PET-OMAD-S (machine-learned potential) gives trigonal Br6 Hg1 Rb1 Sc1 [P312] a lowest zone-centre optic mode frequency (negative when imaginary) of 23.17 cm⁻¹.
LC-ωPBE predicts that monoclinic ordered LiBa0.5Sr0.5Bi [C2/m] has a computed VBM–CBM gap of 4.93 eV.
r2SCAN predicts that the (001) surface plane of orthorhombic In2 Pt1 Sc1 [Cmcm] (15.1 Å film) has an avg. NN distance r_NN of 2.778 Å, a distance between the top and bottom atomic planes of the slab of 14.36 Å and a minimum atomic pair distance r_min of 2.709 Å.
PBEsol predicts that Ru2CoAl3 [P4/mmm] has a lowest zone-centre optic mode frequency (negative when imaginary) of 133.8 cm⁻¹.
r2SCAN+D3(BJ) predicts that monoclinic ordered In0.8Ga0.2P0.2As0.8 [Cm] has a computed maximum gap around the Fermi energy of 0.435 eV and a computed gap between the highest occupied and lowest unoccupied levels of 0.435 eV.
PBEsol predicts that TiVSn [I4/mmm] has a compression modulus of 131 GPa.
EV93 predicts that the (001) surface plane of cubic F6 Fe1 La1 [Fm-3m] (8.5 Å film) has a net magnetic moment μ of 0.62 μ_B/atom.
BEEF-vdW gives the (110) surface plane of tetragonal La2 O1 [P4/mmm] (5.1 Å film) a density of states within about 0.2 eV of the Fermi energy of 1.125 states/eV per atom.
optB86b-vdW gives a neutral silver-on-platinum antisite defect in hexagonal Ag3 La1 Pt2 [P6/mmm] (36-atom cell) a density of states within about 0.4 eV of the Fermi energy of 0.380 states/eV per atom.
HSEsol gives the (100) surface of CaHfS3 [Pnma] (3.5 Å film) a computed direct gap E_g,dir of 1.342 eV.
r2SCAN+rVV10 predicts that the (010) surface plane of monoclinic Ca1 Cu1 La1 Te3 [P21/m] (8.6 Å film) has a VBM depth below vacuum of 4.72 eV.
rVV10 gives a neutral Hf interstitial in Hf4S5Te3 [Pm] (24-atom cell) a density of states within about 0.4 eV of the Fermi energy of 0.415 states/eV per atom.
PBEsol predicts that Mn2Fe2Co [Cm] has a net magnetic moment μ of 0.79 μ_B/atom.
SCAN+rVV10 predicts that the (001) surface plane of monoclinic Ge1 N2 Sr1 [P21/c] (13.1 Å film) has an electron affinity (EA) of 1.59 eV.
PBEsol gives ScRuC2 [P4/nmm] a density of states within about 0.4 eV of the Fermi energy of 0.494 states/eV per atom.
r2SCAN gives the (001) surface plane of tetragonal Mo1 O6 Ta2 [P42/mnm] (8.5 Å film) a work function φ of 3.53 eV.
r2SCAN+D3(BJ) gives an iridium substitutional on silicon (site 2 of 2) in monoclinic Se2 Si1 [P21/c] (1 in 8) (remark: doubtful) a substitution energy E_sub of 2.64 eV.
r2SCAN+rVV10 predicts that a vanadium substitutional on tin in tetragonal Se4 Sn1 Zn2 [I-4] (1 in 5) has a substitution energy E_sub of -0.27 eV.
PBEsol gives Gd2OS2 [P21/c] a largest on-site spin moment of 6.848 μB.
r2SCAN+rVV10 predicts that a manganese substitutional on magnesium in tetragonal Mg2 Pd1 Zn5 [I4/mmm] (1 in 8) has a substitution energy E_sub of -0.09 eV.
r2SCAN gives the (11-20) surface of HfZr2N [R-3m] (6.4 Å film) a work function φ of 3.09 eV.
r2SCAN+rVV10 gives Al substituting for Cu (4-fold site) in α-Cu3V2O8 [P-1] (1 in 6) (remark: doubtful: it includes the strain energy of another functional's geometry) a substitution energy E_sub of -5.14 eV.
HSE06 predicts that the (11-20) surface of CrTi2MoN4 [P3m1] (7.0 Å film) has a work function φ of 3.77 eV.
PBEsol predicts that Ga3Al3As2Sb4 [Pmm2] has a computed gap between the highest occupied and lowest unoccupied levels of 0.126 eV.
r2SCAN0 gives monoclinic Al4 Ga4 N7 P1 [Cm] a computed maximum gap around the Fermi energy of 1.807 eV and a computed gap between the highest occupied and lowest unoccupied levels of 1.807 eV.
PBEsol gives the (110) surface of NbRu3Co2Al4 [P4mm] (4.2 Å film) a work function φ of 4.64 eV.
PBEsol gives Zn substituting for Ge (site 2 of 3) in Y2AgNi3Ge4 [C222] (1 in 12) a density of states within about 0.4 eV of the Fermi energy of 0.496 states/eV per atom.
r2SCAN gives ZrPdSn [Pnma] (remark: doubtful: it includes the strain energy of another functional's geometry) an enthalpy of formation of -0.70 eV per atom.
HSE06 gives a neutral hydrogen monovacancy in hexagonal F2 H1 Li1 [P63/mmc] (32-atom cell) a mean radial displacement of the defect's first coordination shell (positive outward) of -0.157 Å and a maximum atomic displacement in the host lattice of 0.157 Å.
HSE06 predicts that a gallium substitutional on boron in a sheet of Ag1 B1 Se2 (1 in 8) has an a-axis lattice constant of 4.547 Å, a b of 7.537 Å, a thickness d from the bottommost to the topmost atom of 3.716 Å, an average bond length at the dopant site (3 nearest neighbors) of 2.390 Å and a relative change in area per atom of 1.879 %.
PBEsol gives the (110) surface plane of tetragonal In1 Mg3 Pd2 [P4/mmm] (4.4 Å film) a surface energy σ of 1.06 J/m².
PBEsol predicts that the (101) surface plane of tetragonal Au3 Mg2 Ti1 [P4/mmm] (12.1 Å film) has a net magnetic moment μ of 0.16 μ_B/atom.